Simulation summary

[r²SCAN+rVV10] Ga4HgAs4Se (Imm2), (010)-oriented surface: surface energy = 0.57 J/m^2
[r2SCAN] spinel In2HgS4, (100)-oriented surface: surface energy = 0.42 J/m^2
[r²SCAN+rVV10] BiSr2RbO5 (P2_1/c), (100)-oriented surface: surface energy = 0.73 J/m^2
[r²SCAN+rVV10] GaZnAgTe3 (C222_1), (301)-oriented surface: surface energy = 0.45 J/m^2
[r2SCAN] Cu13Ni3 (Amm2), (011)-oriented surface, no spin: surface energy = 1.83 J/m^2
[r2SCAN] Al10Ru2Th (Cmcm), (010)-oriented surface: surface energy = 1.50 J/m^2
[r2SCAN] Ta4SiB (P4/mcc), (001) surface: surface energy = 2.94 J/m^2
[r²SCAN+rVV10] Zr6Mn7 (C2/m), (112) surface: surface energy = 2.14 J/m^2
[r2SCAN] Ti3PbN (Cmcm), (021) surface: surface energy = 1.71 J/m^2
[r²SCAN+rVV10] SnCu2Tl2Te4 (Fmm2), (010)-oriented surface (remark: may be polar): surface energy = 0.47 J/m^2
[r²SCAN+rVV10] SnHg2GeAs4 (I-4), (101)-oriented surface: surface energy = 0.62 J/m^2
[r2SCAN] AgLaCa2F8 (P4/mmm), (221)-oriented surface: surface energy = 0.56 J/m^2
[r2SCAN] Ga2Zr4S (Pbam), (101)-oriented surface: surface energy = 1.10 J/m^2
[r²SCAN+rVV10] orthorhombic TeF6, (120)-oriented surface: surface energy = 0.13 J/m^2
[r2SCAN] B2 CoFe, (110)-oriented surface: surface energy = 2.67 J/m^2
[r2SCAN] AcAlO3 (Pm-3m), (310) surface: surface energy = 1.76 J/m^2
[r2SCAN] KVTeO6 (P-31c), (11-24) surface: surface energy = 0.39 J/m^2
[r2SCAN] CaCu3Ti4O12 (Im-3), (211) surface: surface energy = 1.42 J/m^2
[r2SCAN] La2GeP (Cmcm), (101)-oriented surface: surface energy = 0.73 J/m^2
[r²SCAN+rVV10] Cs3SbS3 (P2_13), (210)-oriented surface (remark: perhaps lowered by a distortion): surface energy = 0.31 J/m^2
[r²SCAN+U] P2-NaCoO2 (P63/mmc), (10-11) surface, no spin (remark: may be polar): surface energy = 1.72 J/m^2
[r2SCAN] Ag9K3Sb4S12 (I-4), (100)-oriented surface: surface energy = 0.50 J/m^2
[r2SCAN] PrRh6Ge4 (P-6m2), (30-31) surface: surface energy = 1.81 J/m^2
[r2SCAN] Ag5B3 (I4/mcm), (310)-oriented surface: surface energy = 0.45 J/m^2
[r²SCAN+rVV10] SnBi2Te4 (R-3m), (0001)-oriented surface: surface energy = 0.14 J/m^2
[r2SCAN] W5Ta6Ti (Amm2), (120)-oriented surface: surface energy = 2.85 J/m^2
[r²SCAN+rVV10] Sn6Se5 (C2/m), (010)-oriented surface (remark: perhaps lowered by a distortion): surface energy = 0.21 J/m^2
[r2SCAN] Mo9Se11 (P6_3/m), (10-11)-oriented surface: surface energy = 0.33 J/m^2
[r²SCAN+rVV10] GaLa3Te6 (Cmc2_1), (021)-oriented surface: surface energy = 0.48 J/m^2
[r²SCAN+rVV10] stannite-type CdCu2SiTe4, (001)-oriented surface (remark: may be polar): surface energy = 1.00 J/m^2
[r2SCAN] Ba2InSbSe5 (Cmc21), (112) surface: surface energy = 0.45 J/m^2
[r2SCAN] FeEr7I12 (R-3), (10-10)-oriented surface: surface energy = 0.12 J/m^2